Simulation summary

formula & space group & functional & result & measured \\
\hline
Be$_{3}$Cu$_{2}$Ni$_{7}$Si$_{2}$ & R$\bar{3}$m & r2SCAN meta-GGA & mass per unit volume 7.39 g cm⁻³; E$_{compound}$ − E$_{competing}$ phases 80 meV per atom; cohesive energy of the solid 4.71 eV atom⁻¹; D(E$_{F}$) 0.43 per eV per atom & - \\
NaS$_{2}$O$_{3}$ & C2 & r2SCAN+rVV10 & mass per unit volume 2.32 g cm⁻³; E$_{compound}$ − E$_{competing}$ phases 89 meV per atom; cohesive energy of the solid 4.04 eV atom⁻¹ & - \\
CeTh2O4Se2 & I4mm & r2SCAN meta-GGA & mass per unit volume 8.79 g cm⁻³; E$_{compound}$ − E$_{competing}$ phases 18 meV per atom; cohesive energy of the solid 7.00 eV atom⁻¹ & - \\
ordered Sn$_{0.5}$Ge$_{0.5}$Se & Pmc2$_{1}$ & r2SCAN+rVV10 & mass per unit volume 5.73 g cm⁻³; E$_{compound}$ − E$_{competing}$ phases 21 meV per atom; cohesive energy of the solid 3.57 eV atom⁻¹ & - \\
WNbO$_{2}$Br$_{4}$ & Cm & r2SCAN+rVV10 & mass per unit volume 5.91 g cm⁻³; E$_{compound}$ − E$_{competing}$ phases 0 meV per atom; cohesive energy of the solid 4.83 eV atom⁻¹; D(E$_{F}$) 0.19 per eV per atom & - \\
K3BP2 & C2/c & r2SCAN+rVV10 & mass per unit volume 1.86 g cm⁻³; E$_{compound}$ − E$_{competing}$ phases -90 meV per atom; cohesive energy of the solid 3.24 eV atom⁻¹ & K3BP2 (monoclinic): density 1.802 g/cm³ (single crystal, X-ray density) \\
Na2TiN2 & C2/c & r2SCAN meta-GGA & mass per unit volume 2.76 g cm⁻³; cohesive energy of the solid 4.19 eV atom⁻¹ & - \\
IrLaSi$_{3}$ & I4mm & r2SCAN meta-GGA & mass per unit volume 7.60 g cm⁻³; E$_{compound}$ − E$_{competing}$ phases -60 meV per atom; cohesive energy of the solid 5.91 eV atom⁻¹; D(E$_{F}$) 0.31 per eV per atom & - \\
Th$_{2}$KP$_{3}$ & P$\bar{3}$m1 & r2SCAN meta-GGA & mass per unit volume 5.73 g cm⁻³; cohesive energy of the solid 5.19 eV atom⁻¹ & - \\
InSiHSe$_{4}$ & P2 & r2SCAN+rVV10 & mass per unit volume 4.43 g cm⁻³; cohesive energy of the solid 3.30 eV atom⁻¹ & - \\
NiZnAl2 & Fm-3m & r2SCAN meta-GGA & mass per unit volume 5.67 g cm⁻³; E$_{compound}$ − E$_{competing}$ phases 199 meV per atom; cohesive energy of the solid 3.53 eV atom⁻¹; D(E$_{F}$) 0.32 per eV per atom & - \\
Al$_{4}$Ba$_{3}$Si & P6$_{3}$mc & r2SCAN meta-GGA & mass per unit volume 4.04 g cm⁻³; E$_{compound}$ − E$_{competing}$ phases 10 meV per atom; cohesive energy of the solid 3.50 eV atom⁻¹; D(E$_{F}$) 0.18 per eV per atom & - \\